First-principles data

r2SCAN+rVV10 gives the etch step (*Si)GeH2(OH) + HCl(g) → *SiH + GeH2Cl(OH)(g) (HCl breaking the last Ge-Si back bond) on Si(111), with one H on each top Si atom (1.15 nm² cell) (remark: not checked against measurements) an E_ads = E(surface + reactant) − E(surface) − E(reactant) of -0.43 eV, a reaction energy from separated reactants to separated products of -0.35 eV, a reaction energy ΔE_r (free reactants to adsorbed products, desorption excluded) of -0.59 eV and a desorption energy of the gas-phase product of 0.24 eV.
rev-vdW-DF2//r2SCAN+rVV10 gives the reaction O-Si(SiCl3)Cl2* + H → O-Si(SiCl3)Cl* + HCl (ligand's removal by a hydrogen atom; following O-H* + Si2Cl6 → O-Si(SiCl3)Cl2* + HCl; the grafted Si is bonded to one O of the surface; SiCl3 = trichlorosilyl) on low-cristobalite SiO2(101) with 4.9 single silanol groups per square nanometre (lateral cell area of 1.63 nm²) (remark: not checked against measurements) an adsorption energy before reaction, E(adsorbed) − E(separated) of -0.04 eV, a reaction energy from separated reactants to separated products of 0.03 eV, an E(adsorbed products) − E(separated reactants), before desorption of -0.30 eV and an E_des of the gaseous product of 0.34 eV.
HSE06-D3(BJ)//r2SCAN+rVV10 predicts that the etch step (*Ge)(*Si)SiF2 + HF(g) → (*Si)SiF3 + *GeH (HF breaking the Si-Ge back bond; once the site has reacted with 1 HF) on Si0.5Ge0.5(100)(2×1) with one H per dimer atom (initial bond lengths of one Si at the site: Si–F 1.60 and 1.60 Å, Si–Si 2.35 Å, Si–Ge 2.38 Å, 1.22 nm² surface cell) (remark: not checked against measurements; one random arrangement of the alloy) has an E_ads of the reactant prior to reaction (more negative = stronger binding) of -0.14 eV and a reaction energy relative to the separated reactants of -0.89 eV.